{"compound": "tetragonal Cu2PdSnSe4", "space_group": "I-42m", "method": "DFT (r2SCAN)", "wavelength (dip in reflectance) [nm]": 520, "reflectance (dip in reflectance) [%]": 18}
{"compound": "delafossite AgFeO2", "space_group": "R-3m", "method": "r²SCAN+U", "hole mass (in the ab plane) [m_e]": 1.6, "hole mass (along c) [m_e]": 2.1}
{"compound": "orthorhombic Fe2Pt", "space_group": "Immm", "method": "DFT (r2SCAN)", "bulk modulus [GPa]": 198}
{"compound": "orthorhombic Eu2CuS3", "space_group": "Pnma", "method": "DFT (r2SCAN)", "mean Bader basin volume (Eu) [Å³]": 18.4, "mean Bader basin volume (Cu) [Å³]": 12.9, "mean Bader basin volume (S) [Å³]": 25.6}
{"compound": "cubic K4Pa3NbO12", "space_group": "Im-3m", "method": "hybrid DFT (HSE06)", "theoretical band gap [eV]": 4.79}
{"compound": "tetragonal Sc3MgPd12", "space_group": "P4/mmm", "method": "DFT (r2SCAN)", "reflectance (450 nm) [%]": 70, "reflectance (550 nm) [%]": 59, "reflectance (633 nm) [%]": 49, "reflectance (650 nm) [%]": 48}
{"compound": "MgHfPtCu", "space_group": "F-43m", "method": "DFT (r2SCAN)", "absorption of a small sphere in water (400 to 700 nm) [μm²/μm³]": 23, "absorption of a small sphere in water (700 to 1350 nm) [μm²/μm³]": 6.2}
{"compound": "hexagonal ordered Ba0.5Sr0.5Ni2Sn", "space_group": "P-6m2", "method": "DFT (r2SCAN)", "field gradient Vzz (Ba) [×10²¹ V/m²]": -17.5, "field gradient's asymmetry (Ba)": 0.00, "quadrupole coupling size (Ba) [MHz]": 99.7, "highest NQR line (Ba) [MHz]": 49.8, "field gradient Vzz (Sr) [×10²¹ V/m²]": -7.82, "field gradient's asymmetry (Sr)": 0.00}